## TlYTe2 (R3m, #160)
HSE06 results
remark: without LO-TO splitting
highest zone-center phonon frequency: 177 cm-1

## In2Al5Sb7 (R3m)
PET-MAD-S 1.6 (machine-learned potential) results
lowest optical phonon at the zone centre (negative if imaginary): 22.80 cm⁻¹
mean lattice thermal conductivity at 300 K: 14.56 W/(m K)
lattice thermal conductivity across the c axis at 300 K: 16.52 W/(m K)
lattice thermal conductivity along the c axis at 300 K: 10.64 W/(m K)
mean lattice thermal conductivity at 300 K with a single isotope of each element: 14.75 W/(m K)